Simulation summary

r²SCANh gives trigonal Ga5 La3 O14 Si1 in P3, trigonal a formation energy of -2.8 eV per atom.
Boltzmann equation in r²SCAN predicts that YGaTeO6 in P-31c has a share of the lattice thermal conductivity that is tunnelling between modes at 300 K by the Boltzmann equation in r2SCAN of 3.71 %, a ratio of the best direction's lattice thermal conductivity to the worst's at 300 K by the Boltzmann equation in r2SCAN of 1.27, a lattice thermal conductivity in its worst direction at 300 K by the Boltzmann equation in r2SCAN of 9.16 W/(m K), a mean width of the phonons, as a share of their frequency, at 300 K by the Boltzmann equation in r2SCAN of 1.24 % and a mean lattice thermal conductivity in r2SCAN at 300 K of 10.8 W/(m K).
r²SCAN, for the best-conducting or the mean polarisation gives LiSc3O4 in Pm-3m an energy of the lowest plasmon for the best-conducting or the mean polarisation of 3.06 eV.
Boltzmann equation in the hybrid HSE06, with Sr's mass set to 40.1 predicts that rhombohedral Hf7 O16 Sr2 in R-3, rhombohedral (temperature: 300, grain: 20, mass of: Sr, mass: 40.1) has a mean lattice thermal conductivity in grains of 20 nm at 300 K by the Boltzmann equation in HSE06, with one element's mass changed of 2.18 W/(m K).
HSE06 gives monoclinic Na2 O2 Zn1 in P21/c, monoclinic a calculated least direct gap of 3.09 eV, a density of 3.63 g/cm³ and an energy above competing phases of -3 meV/atom.
r2SCAN predicts that Sc2Mo in P4/nmm has a width of the hyperbolic range of photon energy of 0.00 eV, a chroma C* of 2, a lightness L* of 76, a redness a* of -1, a yellowness b* of 2 and a least plasma energy over polarisations of 1.92 eV.
r2SCAN gives the (30-31) surface of γ-MoC in P-6m2 a surface energy of 3.5 J/m².
AMSET without the carriers' screening of phonons (r²SCAN's bands fitted to HSE06's, with spin-orbit coupling) predicts that orthorhombic Ag2 Ge1 O3 in P212121, orthorhombic has a mobility of holes at 600 K by AMSET of 1 cm²/(V s), a peak power factor with holes at 600 K by AMSET of 1.2 μW/(cm K²), a Seebeck coefficient with 10¹⁹ holes per cm³ at 600 K by AMSET of 502 μV/K, a peak figure of merit with holes at 600 K for an assumed lattice of 0.07, a mobility of holes at 600 K by AMSET along the second-best axis of 1 cm²/(V s) and a rate at which polar phonons scatter holes in the pure crystal at 600 K of 544.9 per ps.
r2SCAN gives cubic Au1 Ga1 Zn1 in F-43m, cubic a shear modulus of 12 GPa and a Young's modulus of 34 GPa.
HSE06 gives monoclinic Ba1 Ge1 Mg3 N4 in Cm, monoclinic a calculated least direct gap of 2.72 eV.
r2SCAN gives hexagonal Hf2 Sb3 Sc3 in P63/mcm, hexagonal a formation energy of -0.8 eV per atom.
Boltzmann equation in r²SCAN predicts that trigonal Bi1 Ga1 O6 Te1 in P312, trigonal has a share of the lattice thermal conductivity that is tunnelling between modes at 300 K by the Boltzmann equation in r2SCAN of 4.45 %, a ratio of the best direction's lattice thermal conductivity to the worst's at 300 K by the Boltzmann equation in r2SCAN of 1.28, a lattice thermal conductivity in its worst direction at 300 K by the Boltzmann equation in r2SCAN of 4.72 W/(m K), a mean width of the phonons, as a share of their frequency, at 300 K by the Boltzmann equation in r2SCAN of 1.64 % and a mean lattice thermal conductivity in r2SCAN at 300 K of 5.59 W/(m K).